Computed values

CdInGaSe2Te2 (C2) by LDA => mean atomic volume 28.9 Å3/atom